Relaxed structures from a DFT study of Br at the coincidence interface of Mo(001) with TiN(001)

They can include metastable forms and reference structures, such as a clean host or a free molecule. Learned potentials proposed many of the starting structures, and made any amorphous part.

A periodic cell (BrMo73N36Ti36), relaxed in r2SCAN with the first 26 atoms held:
146
Lattice="6.3013 6.3013 0 -6.3013 6.3013 0 -0.3913 -0.3913 23.6406" pbc="T T T"
Ti 0.128 2.231 19.224
N -2.032 6.373 19.151
Ti 2.118 4.221 19.257
N -4.114 4.291 19.339
Ti 0.077 6.375 19.267
Ti -2.03 8.482 19.267
Ti 2.101 8.51 19.252
Ti 0.106 10.506 19.252
Ti -2.035 4.213 19.351
N 0.045 4.298 19.352
N 4.235 4.281 19.358
N 2.178 6.338 19.358
Ti -4.191 6.37 19.351
Ti 4.269 6.372 19.354
N 0.043 8.448 19.354
N -4.107 8.45 19.352
N 0.029 0.049 19.465
N -2.054 2.132 19.465
Mo -3.588 4.816 21.495
Mo -0.289 4.812 21.5
Mo 2.977 5.08 21.509
Mo -3.592 8.115 21.5
Mo -0.277 8.128 21.508
Mo -0.518 1.585 21.584
Mo 3.044 7.966 21.555
Mo -0.438 11.449 21.555
Mo 0.071 2.167 0.98
Mo -3.084 5.314 0.963
Mo 0.06 5.319 0.961
Mo 3.197 5.293 0.971
Mo -3.077 8.457 0.962
Mo 0.05 8.45 0.964
Mo 3.193 8.464 0.984
Mo 0.067 11.591 0.983
Mo -1.514 3.737 2.508
Mo 1.639 3.731 2.505
Mo -4.656 6.878 2.512
Mo -1.51 6.883 2.486
Mo 1.631 6.877 2.513
Mo -1.517 10.024 2.517
Mo 1.633 10.028 2.512
Mo 4.786 6.877 2.561
Mo 0.065 2.154 4.099
Mo -3.087 5.303 4.099
Mo 0.065 5.312 4.108
Mo 3.211 5.301 4.118
Mo -3.08 8.457 4.11
Mo 0.061 8.454 4.123
Mo 3.205 8.451 4.116
Mo 0.059 11.595 4.118
Mo -1.513 3.728 5.63
Mo -4.662 6.876 5.637
Mo -1.511 6.878 5.648
Mo 1.654 3.738 5.652
Mo 1.643 6.874 5.679
Mo 4.777 6.861 5.671
Mo -1.511 10.029 5.704
Mo 1.639 10.027 5.653
Mo 0.048 2.168 7.169
Mo -3.061 5.281 7.199
Mo 0.073 5.338 7.259
Mo 3.216 5.299 7.28
Mo -3.059 8.446 7.254
Mo 0.065 8.45 7.259
Mo 3.181 8.445 7.255
Mo 0.073 11.577 7.256
Mo -4.725 6.947 8.629
Mo -1.404 3.622 8.722
Mo 1.514 3.599 8.727
Mo 4.922 7.004 8.734
Mo -1.542 6.811 8.77
Mo 1.714 10.062 8.763
Mo 1.726 6.793 8.876
Mo -1.621 10.137 8.943
Mo 0.012 8.517 10.033
Mo -0.021 2.228 10.539
Br -3.814 6.026 10.641
Mo -2.857 8.458 10.587
Mo 0.065 11.368 10.602
Mo 0.067 5.756 10.669
Mo 2.767 8.456 10.668
Mo -2.113 4.322 10.993
Mo 2.283 4.386 11.01
Mo 4.136 6.233 11.017
Ti 0.08 8.445 12.599
N 0.045 6.349 12.838
N -2.078 8.449 12.8
N 0.068 10.596 12.821
N 0.061 2.149 12.897
N 2.171 8.472 12.854
Ti 0.082 0.114 13.024
Ti 2.1 2.134 13.028
Ti -1.986 2.165 12.978
Ti 0.053 4.201 12.981
Ti -4.198 4.279 13.027
N -2.049 4.265 13.036
N 2.158 4.263 13.032
Ti -2.064 6.415 13.011
Ti 2.106 6.415 13.014
N 4.257 6.361 13.038
Ti -1.973 10.491 12.953
N -4.164 6.378 13.174
N -2.042 6.363 15.049
Ti 0.059 6.388 15.036
Ti -2.015 8.47 15.041
N 0.057 8.464 15.019
N 0.047 0.051 15.111
N -2.056 2.163 15.092
Ti 0.049 2.168 15.124
N 2.167 2.168 15.096
N -4.146 4.26 15.08
Ti -2.046 4.259 15.055
N 0.053 4.274 15.079
Ti 2.158 4.263 15.065
N 4.258 4.264 15.059
N 2.157 6.365 15.073
Ti 4.256 6.362 15.068
Ti 2.131 8.465 15.065
Ti 0.05 10.534 15.066
Ti -4.156 6.367 15.151
N 0.053 2.162 17.197
Ti -4.125 4.271 17.196
N -2.045 4.25 17.21
Ti 0.038 4.284 17.202
N 2.158 4.265 17.187
Ti 4.258 4.29 17.211
Ti -2.043 6.354 17.195
N 0.065 6.367 17.18
Ti 2.183 6.363 17.196
N 4.258 6.367 17.229
Ti -4.123 8.452 17.2
N -2.039 8.472 17.179
Ti 0.044 8.452 17.199
N 2.156 8.462 17.183
N 0.056 10.562 17.181
Ti 0.028 0.057 17.252
Ti -2.049 2.143 17.254
N -4.157 6.362 17.25
Mo -1.912 6.491 22.935
Mo 1.245 3.343 22.982
Mo -1.907 3.367 23.018
Mo -5.037 6.494 23.02
Mo 1.223 6.496 22.982
Mo -1.904 9.625 22.984
Mo 1.235 9.635 22.987
Mo 4.384 6.484 23.169

A slab (BrMo73N36Ti36), relaxed in r2SCAN with the first 26 atoms held:
146
Lattice="6.3013 6.3013 0 -6.3013 6.3013 0 0 0 35.49" pbc="T T F"
Ti 0.128 2.231 12.841
N -2.032 6.373 12.768
Ti 2.118 4.221 12.874
Ti 0.077 6.375 12.884
Ti -2.03 8.482 12.884
Ti 2.101 8.51 12.869
Ti 0.106 10.506 12.869
Ti -2.035 4.213 12.968
N -4.114 4.291 12.956
N 0.045 4.298 12.969
N 4.235 4.281 12.975
N 2.178 6.338 12.975
Ti -4.191 6.37 12.968
Ti 4.269 6.372 12.971
N 0.043 8.448 12.971
N -4.107 8.45 12.969
N 0.029 0.049 13.082
N -2.054 2.132 13.082
Mo -3.588 4.816 15.112
Mo -0.289 4.812 15.117
Mo 2.977 5.08 15.126
Mo -3.592 8.115 15.117
Mo -0.277 8.128 15.126
Mo -0.518 1.585 15.201
Mo 3.044 7.966 15.172
Mo -0.438 11.449 15.172
N 0.052 2.156 6.526
N -2.043 4.259 6.495
N 2.16 4.264 6.509
N -4.146 6.362 6.495
N 0.057 6.362 6.499
N 4.258 6.361 6.512
N -2.044 8.463 6.499
N 2.162 8.458 6.517
N 0.053 10.567 6.517
Ti 0.056 0.059 6.685
Ti -2.045 2.161 6.684
Ti 2.158 2.158 6.675
Ti -4.143 4.263 6.677
Ti 0.055 4.262 6.675
Ti 4.256 4.261 6.679
Ti -2.044 6.361 6.653
Ti 2.158 6.361 6.679
Ti 0.056 8.46 6.673
N -2.044 6.361 8.646
N 0.056 0.06 8.691
N -2.043 2.16 8.691
Ti 0.06 2.164 8.718
N -4.142 4.264 8.68
Ti -2.045 4.257 8.668
N 0.053 4.262 8.674
Ti 2.15 4.254 8.69
N 4.259 4.261 8.679
Ti -4.149 6.361 8.669
Ti 0.061 6.362 8.677
N 2.157 6.363 8.679
Ti 4.259 6.363 8.692
N -4.143 8.458 8.674
Ti -2.043 8.465 8.676
N 0.055 8.46 8.669
Ti 2.152 8.468 8.702
Ti 0.063 10.557 8.701
Ti 0.039 0.058 10.83
Ti -2.046 2.143 10.833
N 0.057 2.161 10.809
N -2.043 4.249 10.832
Ti -4.12 4.285 10.791
Ti 0.038 4.279 10.782
N 2.155 4.259 10.808
Ti 4.254 4.294 10.808
Ti -2.057 6.348 10.798
N -4.156 6.362 10.831
N 0.064 6.363 10.81
Ti 2.19 6.358 10.807
Ti -4.126 8.443 10.782
N -2.042 8.471 10.811
Ti 0.046 8.452 10.77
N 2.159 8.463 10.813
N 0.058 10.563 10.813
N 4.263 6.367 10.853
Mo 1.243 3.345 16.614
Mo -1.913 6.489 16.564
Mo 1.225 6.497 16.613
Mo -1.905 9.627 16.614
Mo 1.234 9.636 16.626
Mo -1.907 3.364 16.655
Mo -5.039 6.495 16.655
Mo 4.384 6.485 16.808
Mo -3.478 4.921 18.232
Mo -0.335 4.926 18.23
Mo 2.804 4.903 18.234
Mo -3.473 8.065 18.229
Mo -0.342 8.057 18.228
Mo 2.797 8.074 18.248
Mo -0.324 11.198 18.246
Mo -0.322 1.775 18.256
Mo -1.909 3.347 19.811
Mo 1.243 3.339 19.794
Mo -5.051 6.488 19.809
Mo -1.907 6.489 19.768
Mo 1.234 6.485 19.796
Mo -1.913 9.631 19.796
Mo 1.24 9.637 19.808
Mo 4.392 6.487 19.854
Mo -0.333 1.762 21.389
Mo -3.484 4.912 21.374
Mo -0.334 4.913 21.382
Mo 2.816 4.91 21.385
Mo -3.482 8.062 21.379
Mo -0.336 8.059 21.377
Mo 2.818 8.062 21.385
Mo -0.331 11.21 21.381
Mo 1.243 3.338 22.94
Mo -1.908 6.484 22.947
Mo -1.911 3.333 22.973
Mo -5.061 6.482 22.968
Mo 1.243 6.492 22.968
Mo 4.391 6.484 22.976
Mo -1.905 9.636 22.968
Mo 1.243 9.635 22.978
Mo -0.342 1.752 24.523
Mo -3.484 4.898 24.507
Mo -0.345 4.923 24.531
Mo 2.829 4.921 24.529
Mo -3.472 8.052 24.522
Mo -0.329 8.062 24.521
Mo 2.813 8.064 24.518
Mo -0.331 11.198 24.508
Mo 1.242 3.335 26.058
Mo -5.057 6.464 26.13
Mo -1.919 6.475 26.127
Mo 4.404 6.475 26.143
Mo -1.924 3.329 26.159
Mo 1.244 6.51 26.156
Mo -1.891 9.629 26.157
Mo 1.245 9.643 26.152
Mo 2.977 7.945 27.541
Mo -0.29 1.865 27.591
Mo -0.24 4.875 27.598
Mo 2.722 4.861 27.597
Mo -3.555 4.955 27.576
Mo -0.518 7.92 27.554
Mo -3.511 8.156 27.593
Mo -0.247 11.219 27.569
Mo 1.243 3.364 28.967
Br 1.245 11.211 29.763

A slab (BrMo74N36Ti36), relaxed in r2SCAN with the first 26 atoms held:
147
Lattice="6.3013 6.3013 0 -6.3013 6.3013 0 0 0 35.49" pbc="T T F"
Ti 0.128 2.231 12.841
N -2.032 6.373 12.768
Ti 2.118 4.221 12.874
Ti 0.077 6.375 12.884
Ti -2.03 8.482 12.884
Ti 2.101 8.51 12.869
Ti 0.106 10.506 12.869
Ti -2.035 4.213 12.968
N -4.114 4.291 12.956
N 0.045 4.298 12.969
N 4.235 4.281 12.975
N 2.178 6.338 12.975
Ti -4.191 6.37 12.968
Ti 4.269 6.372 12.971
N 0.043 8.448 12.971
N -4.107 8.45 12.969
N 0.029 0.049 13.082
N -2.054 2.132 13.082
Mo -3.588 4.816 15.112
Mo -0.289 4.812 15.117
Mo 2.977 5.08 15.126
Mo -3.592 8.115 15.117
Mo -0.277 8.128 15.126
Mo -0.518 1.585 15.201
Mo 3.044 7.966 15.172
Mo -0.438 11.449 15.172
N 0.052 2.156 6.526
N -2.043 4.259 6.495
N 2.16 4.264 6.509
N -4.146 6.362 6.495
N 0.057 6.362 6.498
N 4.258 6.362 6.512
N -2.044 8.463 6.498
N 2.162 8.458 6.517
N 0.053 10.567 6.517
Ti 0.056 0.06 6.684
Ti -2.044 2.161 6.684
Ti 2.158 2.159 6.675
Ti -4.143 4.263 6.677
Ti 0.055 4.263 6.675
Ti 4.256 4.261 6.678
Ti -2.044 6.361 6.652
Ti 2.158 6.361 6.679
Ti 0.056 8.46 6.673
N -2.045 6.361 8.646
N 0.056 0.061 8.691
N -2.043 2.16 8.691
Ti 0.06 2.165 8.717
N 2.158 2.157 8.674
N -4.142 4.264 8.68
Ti -2.045 4.257 8.668
N 0.053 4.263 8.674
Ti 2.15 4.254 8.69
N 4.259 4.261 8.678
Ti -4.149 6.361 8.668
Ti 0.061 6.362 8.676
N 2.157 6.363 8.679
Ti 4.259 6.363 8.691
Ti -2.043 8.465 8.676
N 0.055 8.46 8.669
Ti 2.152 8.468 8.702
Ti 0.062 10.557 8.701
Ti 0.039 0.058 10.831
Ti -2.046 2.144 10.833
N 0.057 2.162 10.809
N -2.043 4.249 10.831
Ti -4.121 4.285 10.791
Ti 0.038 4.279 10.782
N 2.155 4.259 10.807
Ti 4.254 4.294 10.809
Ti -2.057 6.348 10.799
N -4.156 6.362 10.831
N 0.064 6.363 10.81
Ti 2.19 6.358 10.807
Ti -4.126 8.443 10.781
N -2.042 8.471 10.81
Ti 0.046 8.452 10.769
N 2.159 8.463 10.813
N 0.058 10.563 10.813
N 4.263 6.367 10.853
Mo 1.24 3.346 16.614
Mo -1.915 6.49 16.564
Mo 1.222 6.498 16.613
Mo -1.908 9.628 16.61
Mo 1.231 9.637 16.625
Mo -1.911 3.365 16.652
Mo -5.041 6.496 16.652
Mo 4.382 6.486 16.806
Mo -3.484 4.924 18.234
Mo -0.341 4.928 18.229
Mo 2.798 4.905 18.233
Mo -3.478 8.067 18.231
Mo -0.347 8.06 18.227
Mo 2.793 8.077 18.246
Mo -0.33 11.2 18.25
Mo -0.328 1.777 18.258
Mo 1.235 3.342 19.793
Mo -1.916 3.35 19.803
Mo -5.059 6.491 19.8
Mo -1.916 6.494 19.768
Mo 1.226 6.489 19.795
Mo -1.919 9.635 19.788
Mo 1.233 9.642 19.804
Mo 4.385 6.491 19.854
Mo -0.342 1.767 21.394
Mo -3.491 4.916 21.382
Mo -0.343 4.918 21.38
Mo 2.807 4.914 21.385
Mo -3.491 8.066 21.385
Mo -0.346 8.065 21.374
Mo 2.808 8.067 21.383
Mo -0.342 11.215 21.39
Mo 1.232 3.343 22.945
Mo -5.071 6.488 22.947
Mo -1.92 6.491 22.949
Mo -1.919 3.338 22.959
Mo 1.233 6.493 22.973
Mo 4.383 6.491 22.976
Mo -1.92 9.642 22.954
Mo 1.231 9.639 22.975
Mo -0.368 1.766 24.535
Mo -3.486 4.902 24.525
Mo -0.355 4.931 24.523
Mo 2.813 4.927 24.523
Mo -3.469 8.064 24.534
Mo -0.347 8.065 24.51
Mo 2.805 8.066 24.511
Mo -0.353 11.202 24.525
Mo -1.937 3.337 26.147
Mo 1.231 3.347 26.067
Mo -5.072 6.482 26.067
Mo -1.907 6.494 26.143
Mo 1.228 6.5 26.139
Mo -1.904 9.636 26.143
Mo 1.23 9.633 26.14
Mo 4.363 6.495 26.15
Mo -0.265 1.767 27.65
Mo -0.305 4.822 27.59
Mo 2.76 4.807 27.592
Mo -3.536 5.011 27.593
Mo -3.572 8.065 27.648
Mo -0.352 8.057 27.565
Mo 2.792 8.07 27.564
Mo -0.303 11.318 27.593
Mo 1.228 3.346 28.978
Mo -5.071 6.485 28.975
Br 1.221 8.062 29.717

A slab (BrMo73N36Ti36), relaxed in r2SCAN with the first 26 atoms held:
146
Lattice="6.3013 6.3013 0 -6.3013 6.3013 0 0 0 35.49" pbc="T T F"
Ti 0.128 2.231 12.841
N -2.032 6.373 12.768
Ti 2.118 4.221 12.874
Ti 0.077 6.375 12.884
Ti -2.03 8.482 12.884
Ti 2.101 8.51 12.869
Ti 0.106 10.506 12.869
Ti -2.035 4.213 12.968
N -4.114 4.291 12.956
N 0.045 4.298 12.969
N 4.235 4.281 12.975
N 2.178 6.338 12.975
Ti -4.191 6.37 12.968
Ti 4.269 6.372 12.971
N 0.043 8.448 12.971
N -4.107 8.45 12.969
N 0.029 0.049 13.082
N -2.054 2.132 13.082
Mo -3.588 4.816 15.112
Mo -0.289 4.812 15.117
Mo 2.977 5.08 15.126
Mo -3.592 8.115 15.117
Mo -0.277 8.128 15.126
Mo -0.518 1.585 15.201
Mo 3.044 7.966 15.172
Mo -0.438 11.449 15.172
N 0.052 2.156 6.527
N -2.043 4.259 6.495
N 2.161 4.264 6.509
N -4.146 6.362 6.495
N 0.057 6.361 6.499
N 4.258 6.362 6.512
N -2.044 8.463 6.498
N 2.162 8.458 6.517
N 0.053 10.567 6.518
Ti 0.056 0.06 6.684
Ti -2.044 2.161 6.684
Ti 2.158 2.159 6.675
Ti -4.143 4.262 6.677
Ti 0.054 4.263 6.675
Ti 4.256 4.261 6.679
Ti -2.045 6.361 6.652
Ti 2.158 6.36 6.679
Ti 0.056 8.46 6.673
N -2.045 6.361 8.646
N 0.056 0.06 8.691
N -2.043 2.16 8.691
Ti 0.06 2.164 8.718
N 2.158 2.157 8.674
N -4.142 4.264 8.68
Ti -2.045 4.257 8.668
N 0.053 4.262 8.674
Ti 2.15 4.254 8.69
N 4.259 4.261 8.679
Ti -4.149 6.361 8.668
Ti 0.061 6.362 8.676
N 2.158 6.363 8.679
Ti 4.259 6.363 8.691
Ti -2.043 8.465 8.676
N 0.055 8.46 8.669
Ti 2.152 8.468 8.702
Ti 0.062 10.557 8.701
Ti 0.04 0.058 10.832
Ti -2.046 2.144 10.833
N 0.057 2.162 10.809
N -2.043 4.249 10.832
Ti -4.121 4.285 10.79
Ti 0.038 4.279 10.781
N 2.156 4.259 10.808
Ti 4.254 4.294 10.809
Ti -2.057 6.348 10.798
N -4.156 6.362 10.831
N 0.064 6.363 10.81
Ti 2.19 6.358 10.807
Ti -4.126 8.443 10.781
N -2.042 8.47 10.811
Ti 0.047 8.452 10.769
N 2.159 8.463 10.813
N 0.058 10.563 10.813
N 4.263 6.367 10.853
Mo 1.24 3.348 16.611
Mo -1.914 6.492 16.561
Mo 1.222 6.501 16.609
Mo -1.908 9.628 16.606
Mo 1.23 9.638 16.619
Mo -1.912 3.367 16.651
Mo -5.042 6.497 16.651
Mo 4.382 6.488 16.803
Mo -3.484 4.93 18.24
Mo -0.341 4.932 18.229
Mo 2.797 4.909 18.235
Mo -3.479 8.071 18.231
Mo -0.347 8.064 18.234
Mo 2.792 8.081 18.244
Mo -0.33 11.204 18.248
Mo -0.329 1.781 18.257
Mo 1.233 3.346 19.787
Mo -1.917 3.356 19.804
Mo -5.06 6.496 19.8
Mo -1.916 6.5 19.765
Mo 1.226 6.494 19.791
Mo 4.384 6.497 19.849
Mo -1.92 9.64 19.781
Mo 1.233 9.648 19.798
Mo -0.347 1.775 21.385
Mo -3.494 4.923 21.399
Mo -0.348 4.928 21.38
Mo 2.804 4.919 21.394
Mo -3.491 8.069 21.381
Mo -0.346 8.072 21.394
Mo 2.806 8.074 21.376
Mo -0.342 11.22 21.384
Mo 1.227 3.352 22.934
Mo -5.073 6.496 22.949
Mo -1.917 9.641 22.935
Mo -1.928 3.35 22.96
Mo -1.917 6.499 22.95
Mo 1.224 6.503 22.963
Mo 4.374 6.494 22.963
Mo 1.225 9.641 22.966
Mo -0.373 1.775 24.508
Mo -0.351 4.941 24.537
Mo 2.802 4.932 24.533
Mo -3.471 8.077 24.526
Mo 2.784 8.077 24.488
Mo -0.354 11.199 24.517
Mo -3.494 4.914 24.557
Mo -0.335 8.072 24.582
Mo 1.233 3.335 26.032
Mo -1.942 3.336 26.144
Mo -5.095 6.494 26.065
Mo -1.906 6.513 26.085
Mo 1.251 6.474 26.131
Mo 4.347 6.516 26.122
Mo 1.239 9.643 26.143
Mo -1.929 9.666 26.085
Mo 2.862 8.058 27.491
Mo -0.284 1.773 27.625
Mo -0.309 4.85 27.644
Mo 2.765 4.815 27.579
Mo -3.614 5.014 27.587
Mo -3.603 8.051 27.639
Mo -0.351 11.357 27.584
Mo 1.222 3.368 28.949
Mo -5.198 6.485 28.985
Br -1.675 6.572 29.094

A slab (BrMo74N36Ti36), relaxed in r2SCAN with the first 26 atoms held:
147
Lattice="6.3013 6.3013 0 -6.3013 6.3013 0 0 0 35.49" pbc="T T F"
Ti 0.128 2.231 12.841
N -2.032 6.373 12.768
Ti 2.118 4.221 12.874
Ti 0.077 6.375 12.884
Ti -2.03 8.482 12.884
Ti 2.101 8.51 12.869
Ti 0.106 10.506 12.869
Ti -2.035 4.213 12.968
N -4.114 4.291 12.956
N 0.045 4.298 12.969
N 4.235 4.281 12.975
N 2.178 6.338 12.975
Ti -4.191 6.37 12.968
Ti 4.269 6.372 12.971
N 0.043 8.448 12.971
N -4.107 8.45 12.969
N 0.029 0.049 13.082
N -2.054 2.132 13.082
Mo -3.588 4.816 15.112
Mo -0.289 4.812 15.117
Mo 2.977 5.08 15.126
Mo -3.592 8.115 15.117
Mo -0.277 8.128 15.126
Mo -0.518 1.585 15.201
Mo 3.044 7.966 15.172
Mo -0.438 11.449 15.172
Br 0.096 8.5 3.922
Ti 0.054 8.459 6.447
N 0.052 2.157 6.543
N -2.042 4.258 6.505
N 2.16 4.264 6.522
N 0.057 6.349 6.547
N -4.147 6.364 6.505
N 4.259 6.363 6.519
N -2.056 8.463 6.547
Ti -2.041 6.364 6.644
N 2.178 8.458 6.574
N 0.053 10.583 6.574
Ti 0.057 0.062 6.686
Ti -2.042 2.162 6.686
Ti 2.158 2.158 6.678
Ti -4.146 4.26 6.668
Ti 0.054 4.262 6.678
Ti 2.156 6.366 6.669
Ti -2.039 10.561 6.669
N -2.046 6.36 8.642
N 0.056 8.462 8.644
N 0.057 0.056 8.69
N -2.048 2.161 8.689
Ti 0.063 2.168 8.724
N -4.141 4.264 8.675
Ti -2.043 4.256 8.667
N 0.054 4.269 8.674
Ti 2.148 4.252 8.689
N 4.258 4.262 8.673
Ti -4.15 6.363 8.668
Ti 0.059 6.388 8.675
N 2.158 6.362 8.674
Ti 4.262 6.366 8.69
N -4.137 8.459 8.674
Ti -2.018 8.465 8.675
Ti 2.126 8.467 8.702
Ti 0.062 10.531 8.702
Ti 0.039 0.058 10.829
Ti -2.046 2.143 10.831
N 0.056 2.161 10.812
N -2.044 4.25 10.832
Ti -4.121 4.285 10.787
Ti 0.038 4.28 10.781
N 2.156 4.26 10.808
Ti 4.255 4.295 10.805
Ti -2.056 6.349 10.798
N -4.155 6.361 10.832
N 0.065 6.365 10.812
Ti 2.19 6.358 10.804
Ti -4.125 8.443 10.78
N -2.04 8.471 10.812
Ti 0.046 8.452 10.798
N 2.158 8.463 10.813
N 0.058 10.563 10.813
N 4.263 6.367 10.853
Mo 1.241 3.347 16.615
Mo -1.914 6.491 16.565
Mo 1.223 6.498 16.614
Mo -1.908 9.628 16.611
Mo 1.231 9.638 16.626
Mo -1.91 3.366 16.652
Mo -5.04 6.496 16.652
Mo 4.383 6.487 16.806
Mo -3.482 4.925 18.235
Mo -0.34 4.931 18.23
Mo 2.799 4.906 18.233
Mo -3.477 8.068 18.231
Mo -0.345 8.061 18.227
Mo 2.793 8.078 18.247
Mo -0.329 11.201 18.25
Mo -0.327 1.778 18.258
Mo 1.237 3.344 19.793
Mo -1.914 3.352 19.804
Mo -5.057 6.492 19.8
Mo -1.915 6.494 19.77
Mo 1.228 6.491 19.797
Mo -1.918 9.636 19.788
Mo 1.235 9.643 19.806
Mo 4.387 6.492 19.854
Mo -0.34 1.768 21.392
Mo -3.49 4.917 21.382
Mo -0.341 4.919 21.38
Mo 2.808 4.915 21.384
Mo -3.49 8.067 21.383
Mo -0.345 8.067 21.375
Mo 2.81 8.068 21.384
Mo -0.339 11.216 21.39
Mo 1.234 3.344 22.943
Mo -5.068 6.491 22.944
Mo -1.916 6.492 22.95
Mo -1.918 3.341 22.96
Mo 1.235 6.495 22.977
Mo 4.384 6.492 22.975
Mo -1.916 9.643 22.954
Mo 1.233 9.64 22.979
Mo -0.363 1.767 24.528
Mo -3.489 4.902 24.527
Mo -0.346 4.934 24.527
Mo 2.809 4.93 24.525
Mo -3.469 8.066 24.528
Mo -0.333 8.066 24.51
Mo 2.797 8.068 24.511
Mo -0.345 11.202 24.527
Mo -1.939 3.332 26.143
Mo 1.234 3.352 26.065
Mo -5.068 6.48 26.065
Mo -1.898 6.501 26.139
Mo 4.361 6.501 26.144
Mo -1.896 9.632 26.137
Mo 1.232 6.51 26.176
Mo 1.233 9.625 26.177
Mo -0.474 8.066 27.526
Mo 2.925 8.067 27.524
Mo -0.252 1.769 27.648
Mo -0.276 4.827 27.593
Mo 2.737 4.814 27.595
Mo -3.56 5.011 27.595
Mo -3.579 8.066 27.648
Mo -0.275 11.314 27.595
Mo 1.23 3.358 28.992
Mo -5.068 6.477 28.989
